Simulation summary

Task: estimate the HSE result for K2In2Si3GeO12 in P1.
Answer: electron band mass 0.42 m₀

Task: estimate the r²SCAN+D3(BJ)-ATM result for tetragonal Cs2Ba2BiSb in P-4m2.
Answer: electron band mass 0.24 m₀

Q: What does r²SCAN give for monoclinic ordered K2Se0.5S2.5 in Cm?
A: The electron band mass is 0.58 m₀.

Task: estimate the BEEF-vdW result for monoclinic BiIn2LaTe6 in Cm.
Answer: electron band mass 0.35 m₀

Task: estimate the r²SCAN result for trigonal KNaSbH in P3m1.
Answer: electron band mass 0.29 m₀

Task: estimate the BEEF-vdW result for rhombohedral Pb3CdSe2Te2 in R-3m.
Answer: electron band mass 0.16 m₀

Q: What does HISS give for rhombohedral Mg2YBiO6 in R3?
A: The electron band mass is 0.58 m₀.

Q: What does MS-B86bl give for monoclinic ordered GaTe0.25Se0.75 in Pm?
A: The electron band mass is 0.11 m₀.